DFT results

wurtzite-derived Zn<sub>2</sub>PN<sub>3</sub>, -1.2% uniaxial strain along [100] | HSE06 | atomic volume: 10.4 Å³ per atom